Calculated properties

Crystal	Space group	Case	Functional	Remark	Result
ordered Sb₂Se₂.₅S₀.₅	-	2D sheet	PBE0@PBE	-	computed energy gap 1.52 eV
rhombohedral TiRh	No. 166	(11-20) slab, t_film = 7.3 Å	AM05	-	specific surface energy 2.17 J/m²
Li2O	Fm-3m	(111) surface, 5.3 Å film	DFT (r2SCAN)	-	EA 0.75 eV
rhombohedral ordered Ga₀.₈Al₀.₂P	No. 160	(11-20) slab, t_film = 3.8 Å	DFT (PBEsol)	-	EA 3.84 eV
BaSrZrTiO6	F-43m	-	DFT (r2SCAN)	-	arithmetic mean of the Voigt and Reuss shear moduli 104.7 GPa; Hill Young's modulus EH 261.9 GPa; highest Gamma-point phonon wavenumber of the calculated cell 814.2 1/cm; Voigt-Reuss-Hill Poisson ratio ν_VRH 0.250; polycrystalline P-wave velocity 7.425 km s⁻¹; polycrystalline transverse sound velocity 4.285 km s⁻¹
Sn₂GeSSe₅	-	In_Sn center (next to 2 S and 4 Se) in a sheet, dopant: In, 7.14%	DFT (PBEsol)	-	thickness between the outermost atoms 3.307 Å; mean distance between the dopant and its 6 nearest neighbours 2.699 Å; areal strain based on area per atom -0.387 %
orthorhombic TiVSi₄	No. 22	-	r²SCAN+rVV10	-	average DOS within approximately ±0.4 eV of the Fermi level 0.326 states/eV per atom
rhombohedral ordered Al₁.₅Ga₀.₅O₃	No. 146	-	DFT (PBE)	-	volume per atom 9.1 A^3/atom
LaPd2As2	I4/mmm	(100) surface, 10.6 Å film	RPBE	-	WF 3.70 eV
InGa3Te2Se2	P3m1	Sn substituting for Ga (next to 1 Ga and 3 Te), 1 in 12	PBE+D3(BJ)	-	ΔE_sub 1.04 eV
L12 Pd3Fe	Pm-3m	neutral Fe vacancy, 32-atom cell, Fe-rich	SevenNet-l3i5 (machine-learned potential)	-	E_f 1.58 eV
tetragonal PtPdSi	No. 119	-	MACE-MPA-0 (machine-learned potential)	doubtful	volume per atom 15.6 A^3/atom